WSi2, (110) film, about 11 Å thick, with Ta for the outermost W by PBEsol → calculated band gap 0.00 eV
lutetium trichloride (C2/m, monoclinic) by PBE+D3(BJ) → calculated band gap 4.76 eV
In4SSeTe2 (Cm, monoclinic), 2D sheet, 1-layer-thick film by LDA → calculated band gap 0.85 eV
PtPdGeSi (Pmn21) by PBE+SOC → calculated band gap 0.00 eV
zinc monoxide, thin (10-10)-oriented layer, thickness ≈ 11 Å by optB88-vdW → calculated band gap 1.11 eV
Al5As3GaP3 (P31m, trigonal) by LDA → calculated band gap 1.24 eV
rock-salt MgSe (Fm-3m), (110) surface, 9.7 Å film by WC → calculated band gap 0.74 eV [lab value: bulk MgSe (zincblende, F-43m): band gap 4.0 eV]
indium trifluoride (R-3c, rhombohedral), (11-20) face, film thickness 8.1 Å by r2SCAN+D4 → calculated band gap 3.88 eV [lab value: bulk InF3 (R-3c): band gap 8.2 eV]
BaO2Sr (R-3m, rhombohedral) by PBE → calculated band gap 2.69 eV
Mo2W3 (C2/m, monoclinic), (100) face, film thickness 6.5 Å by PBEsol → calculated band gap 0.00 eV
gold (I4/mmm, tetragonal), (100) face, film thickness 11.9 Å by RPBE → calculated band gap 0.00 eV [lab value: bulk Au (phase not stated): band gap 0 eV (a metal, no gap)]
N2Ti3 (R-3c, rhombohedral) by r2SCAN+rVV10 → calculated band gap 0.00 eV
molybdomenite (lead(II) selenite) by r²SCAN → calculated band gap 3.45 eV [lab value: band gap 3.17 eV]
MgO2Zn (Pmn21, orthorhombic), (100) face, film thickness 4.9 Å by HSE06@PBE → calculated band gap 3.98 eV [lab value: Mg0.5Zn0.5O (alloy): band gap 4.5 eV (film)]
TiCu (P4/mmm), (110) surface, 5.6 Å film by LDA → calculated band gap 0.00 eV
HfSSe (P3m1), sheet, 3 layers by HSE06@PBE → calculated band gap 1.42 eV